Simulation summary

When the open step along [11-2] on the (111) surface of Co in Fm-3m (unreconstructed, one layer high, from the vicinal (132) surface with terraces 4.9 Å wide) is calculated with RPBE on rescaled PBEsol geometries (remark: such dipoles came out smaller than the few measured ones), the step-induced dipole moment μ per edge repeat (μ > 0 lowers the work function) is 0.394 D.